DFT-HSE06 run on magnesia, Ti-for-Mg substitution adjacent to a Mg vacancy defect (Ti_Mg–v_Mg), charge +1, spin 1/2, about Cs symmetry, nucleus: Ti with 6 O at 1.87 to 2.11 Å, part of the defect, 4.57 Å from the atom with the most spin (remark: transition-metal guests' couplings missed their lab check; HSE06, which gave the structure, may spread the hole too far) finished: smallest-magnitude principal value of the ⁴⁷Ti hyperfine tensor = 0.01 MHz, ⁴⁷Ti hyperfine matrix eigenvalue with the second-largest absolute value = 0.02 MHz, ⁴⁷Ti hyperfine matrix eigenvalue with the largest absolute value = -0.10 MHz, core spin-polarisation contribution to the ⁴⁷Ti Fermi contact term = -0.04 MHz
DFT-HSE06 run on N substituting for O near the a-SiO2/a-InGaZnO4 interface, d = 1.3 Å from interface 1 into a-InGaZnO4, first shell 1 Ga / 2 In (remark: one site in one model; this method missed its lab check) finished: isotropic 14N hyperfine parameter at the most spin-polarized atom in charge state +4 = 19.1 MHz
PBEsol on r2SCAN geometries run on TiSi [Pnma], Mo on Ti's site, rich limits set by the pure elements or spontaneous vacancies, ignoring other compounds (remark: not checked against measurements) finished: defect formation energy of dissolved Mo, Ti-rich chemical potentials, bulk Mo reference = 1.02 eV, defect formation energy of dissolved Mo, Si-rich chemical potentials, bulk Mo reference = -0.69 eV
r2SCAN molecular dynamics run on initially bare amorphous HfO2, then modified (O replaced by 2 Br: 0.8 per nm²), recoil ejection of Br from the surface, kick along the outward normal to the Br atom, which has 2 Br-Hf bonds to the surface and lies 0.40 Å below the highest atom, 1.19 nm² cell at 0 K, one trajectory after a recoil of 6.696 eV (remark: the fragment may still share charge with the slab where its flight was stopped; a learned potential made the glass) finished: potential energy change at 14.34 fs = 0.63 eV, potential energy change at 26.45 fs = 1.42 eV, potential energy change at 42.26 fs = 2.30 eV, potential energy change at 59.65 fs = 3.01 eV, potential energy change at 77.65 fs = 3.57 eV, potential energy change at 95.65 fs = 4.00 eV
r2SCAN+rVV10//rev-vdW-DF2 run on the reaction SiIOC(CH3)(CHC(CH3)(O))* → acac* + SiI* on Sc/Si-terminated ScSi(010) (axes c < a < b), acac: acetylacetonate (remark: not checked against measurements) finished: energy change of the surface reaction, each species adsorbed on its own = -0.81 eV
ωB97M-V with measured sublimation enthalpies run on the reaction WH2Cp2(g) → W(s) + 5/3 CHCCHCHCCH(g) + 8/3 H2(g) (remark: this method missed its lab check) finished: reaction enthalpy at 298 K = 6.37 eV
DFT-HSE06 run on (V_O + N) complex near the interface of a HfO2/SiO2 stack on a Si(001) substrate, d = 0.1 Å from interface 1 (upper Si(001)/a-SiO2 interface) into amorphous SiO2 (remark: one site in one model) finished: total spin moment in charge state +1 = 0.00 μB, nearest-neighbor distance of the N atom, to Si, charge state +1 = 1.671 Å, partial charge of the nitrogen atom from intrinsic atomic orbitals, charge state +1 = -1.04 e
r2SCAN+rVV10//rev-vdW-DF2 run on loss of one H atom from adsorbed N2H4 to the Mo(110) surface, leaving NH2NH* and H*, at a C6H6 precoverage of 1.1 per nm², 1.75 nm² cell (remark: the same calculation in rev-vdW-DF2 missed its lab check on clean surfaces' barriers; any barrier to entering the layer is left out) finished: TS energy vs. gas-phase reactant = -1.17 eV
r2SCAN+rVV10 run on (101)-oriented SiO2 in the alpha-cristobalite phase with 4.9 surface F atoms per nm², etch step (*O)2SiF2 + HF(g) + NH3(g) → (*O)SiF3 + *OH + NH3(g) (HF breaking the Si-O back bond, with NH3 as the proton's relay; once the site has reacted with 1 HF), periodic slab with a lateral area of 1.63 nm² (remark: this method missed its lab check on barriers; a barrierless path may exist; a higher saddle may lie on the way; the saddle covers only a later part of the step) finished: E_act (measured from the beginning of the reaction pathway) = 0.14 eV, transition-state energy relative to the separated reactants = -1.20 eV, overall Ea (max. rise from any state to a later one, incl. desorption) = 0.94 eV
DFT-PBEsol run on monolayer CuLaP2Se6 in the CuInP2S6 structure, paraelectric phase, on the ferroelectric lattice (remark: not checked against measurements) finished: total energy referenced to the polar configuration = 128.44 meV per 10-atom cell
HSE06 on r2SCAN geometries run on amorphous mixed oxide of indium, gallium and zinc in the atomic proportions 2:3:1, Ga atom (bonded to 5 O; 3.44 Å from the defect) at interstitial H (charge +1; as a hydroxyl; nearest metals Zn at 2.5 Å, In at 2.7 Å, Zn at 2.7 Å, In at 2.8 Å and Ga at 3.1 Å) (remark: such values missed their lab check; a learned potential made the glass; includes a lasting rearrangement of the glass; the sign means little, as η is near 1) finished: gallium-71 quadrupolar coupling C_Q = -17.9 MHz
HSE06 on r2SCAN geometries run on amorphous gallium zinc oxide with an atomic Ga:Zn ratio of 1:5, Zn atom (bonded to 5 O; to 4 O without the defect; 2.48 Å from the defect) at interstitial H (charge +1; as a hydroxyl; nearest metals Zn at 2.5 Å, Zn at 2.6 Å, Zn at 2.6 Å, Zn at 2.7 Å and Zn at 2.7 Å) (remark: such values missed their lab check; a learned potential made the glass; includes a lasting rearrangement of the glass; the sign means little, as η is near 1) finished: C_Q(⁶⁷Zn) = -6.9 MHz